First-principles data

| Compound | Space group | Theory | Shear elastic modulus [GPa] | Modulus of elasticity [GPa] |
|---|---|---|---|---|
| tetragonal Sr2CrO4 | No. 139 | r2SCAN+U | 81 | 203 |